Mg2Zn2S3Se (space group P4/mmm)
functional: r2SCAN
V/N: 17.6 Å³ per atom

WMoSSe3 (space group P21/m)
functional: r²SCAN+D3(BJ)
V/N: 19.9 Å³ per atom